DyCl3 (010) grown on InGaZnO4 (11-20) by r²SCAN+rVV10 -> ideal work of separation 0.279 J/m2, smallest cross-interface atomic separation 2.78 angstrom, interface dipole barrier -0.337 eV